Calculations on tetragonal NiFeSrP2 (I-4m2) with r2SCAN yield a maximum spin moment within an atomic sphere of 2.26 Bohr magnetons.
Calculations on orthorhombic RhAg3F8 (C222) with r2SCAN yield a maximum spin moment within an atomic sphere of 0.42 Bohr magnetons.
With r2SCAN, we obtain for AgRuO3 (R-3) a maximum spin moment within an atomic sphere of 1.34 Bohr magnetons.
With r2SCAN+rVV10, we obtain for K2TcBr4Cl2 (C2/m) a maximum spin moment within an atomic sphere of 2.07 Bohr magnetons.